Calculated properties

Compound  Symmetry  System  Functional  Remark  Result
BaPt2Ga2  I4/mmm  La substituting for Ba, 1 in 5  SG4  doubtful: it includes the strain energy of another functional's geometry  substitution energy -0.84 eV
TaSi₂  P3₁12  Mn incorporated on the Ta sublattice (Mn_{Ta}), 1 out of 9  GGA-PBEsol  -  density of states within about 0.4 eV of the Fermi level 0.318 states/eV per atom
W₄Pt₅Cu  P4/mmm  -  LDA  doubtful: it includes the strain energy of another functional's geometry  formation energy -0.22 eV per atom
TiSnSe₄  C2/m  -  r2SCAN+D3(BJ)  doubtful: it includes the strain energy of another functional's geometry  formation energy -0.78 eV per atom
CrPd6Sn  P4/mmm  neutral Pd-on-Cr antisite, 32-atom cell  GGA-PBEsol  -  density of states within about 0.4 eV of the Fermi level 0.978 states/eV per atom; spin polarisation near the Fermi level 30.28 %; net spin moment of the cell 8.22 μB; largest spin moment on one atom 2.886 μB
A15 V3Pd  Pm-3n  Ca substituting for V, 16.7% Ca  GGA-PBEsol  -  density of states within about 0.4 eV of the Fermi level 1.213 states/eV per atom; spin polarisation near the Fermi level 4.05 %; net spin moment of the cell 0.969 μB; largest spin moment on one atom 1.238 μB
Hf₆C₃O₂  C2/m  -  HSE06  -  calculated band gap 0.00 eV
Fe2Ir  Cmcm  (001) surface, 4.0 Å film  HSE06  not the ground state  calculated band gap 0.00 eV
RbSnCl3  P21/m  (100) surface, 5.5 Å film  HSE06  -  calculated band gap 4.51 eV
MoPd₉Ag₂  P4/mmm  neutral vacant Pd site (Va_{Pd}) (site 2 of 4), 24-atom simulation cell  optB88-vdW  -  density of states within about 0.4 eV of the Fermi level 0.950 states/eV per atom
ScZrRu₂  Fm3̄m  neutral vacant Zr site (Va_{Zr}), 32-atom supercell, referenced to the pure elements  PET-MAD-S 1.6 (machine-learned potential)  -  formation energy 5.45 eV
CdZn4S3Se2  I-4m2  -  GGA-PBEsol  without LO-TO splitting  highest zone-center phonon 315 cm⁻¹
beta′-MoO₃  P2₁/c  Ni incorporated on the Mo sublattice (Ni_{Mo}) (site 1 of 2), 1 out of 8  r2SCAN+rVV10  doubtful: it includes the strain energy of another functional's geometry  substitution energy 9.28 eV
Y₆MoO₁₂  R3̄  P incorporated on the O sublattice (P_{O}) (next to 4 Y), 1 out of 36  r²SCAN  -  substitution energy 7.86 eV
Ruddlesden–Popper Sr₃Ti₂O₇  I4/mmm  Co incorporated on the Ti sublattice (Co_{Ti}), 1 out of 4  LDA  doubtful: it includes the strain energy of another functional's geometry  substitution energy 7.39 eV
Zr2PdAl3  P63/mmc  -  EAM (force field)  doubtful: it relaxed to a cell whose proportions differ from the given one's by over 8%  volume 18.3 Å³ per atom
AgAl₆  I4/mmm  (101) face, 8.6 Å thick film  HSE06  -  work function 3.91 eV
Ti2TeSe6  -  sheet  HSE06  -  electron affinity 4.93 eV
Sc₂Cr₂CSi₂  C2/m  -  mBEEF  -  density of states within about 0.4 eV of the Fermi level 0.407 states/eV per atom
CsCuS₄  P2₁2₁2₁  -  LDA  -  calculated widest gap near the Fermi level 1.686 eV; calculated gap between filled and empty levels 1.686 eV
CrRhAs  P6̄2m  (101̄0) face, 22.1 Å thick film  AM05  not the ground state; doubtful: it includes the strain energy of another functional's geometry  surface energy 1.64 J/m²
UCu₅  F4̄3m  neutral Cu antisite on the U site (Cu_{U}), U-rich environment, 24 atoms per supercell  AM05  doubtful: it includes the strain energy of another functional's geometry  formation energy -0.54 eV
WPd₁₂  Im3̄  -  r2SCAN+SOC  -  density of states within about 0.4 eV of the Fermi level 1.069 states/eV per atom
Ta₅W₄Pd  P4/mmm  -  GGA-PBEsol  -  density of states within about 0.2 eV of the Fermi level 0.796 states/eV per atom; shear modulus (Hill average) 75.07 GPa; Young's modulus (Hill average) 204.9 GPa; elastic constant C11 368.6 GPa; elastic constant C12 210.7 GPa; elastic constant C13 185.5 GPa